Simulation summary

Ba2PSbO6 (space group Fm-3m) by DFT (PBEsol) => elastic Debye temperature 480.0 K
B2NAs (space group P3m1), cell parameters taken from B2NP by DFT (PBEsol) => bulk modulus 272 GPa
HfMoC (space group P3m1) by SevenNet-l3i5 (machine-learned potential) => formation energy -0.45 eV/atom
Mg6SeTe5 (space group P3m1) by DFT (PBE) => lattice constant a 4.549 Å, lattice constant c 22.18 Å, density 3.605 g/cm³, mean distance to the nearest neighbour 2.755 Å, shortest distance from Mg to its first shell of neighbours 2.588 Å, longest distance from Mg to its first shell of neighbours 2.824 Å